SrLiSb (P6₃/mmc, hexagonal) | LDA | heat of formation -1.01 eV atom⁻¹
MgZr₄Co₅ (P4/mmm, tetragonal) | PBEsol (remark: doubtful) | net spin moment 0.21 μ_B/atom
Ba2FeTaO6 (Fm-3m), spins parallel | HSE06 | net spin moment 0.50 μ_B/atom
ordered GeS₀.₅Se₀.₂₅Te₀.₂₅ (R3m, rhombohedral), R3m order with 30% unlike pairs | r2SCAN | heat of formation -0.12 eV atom⁻¹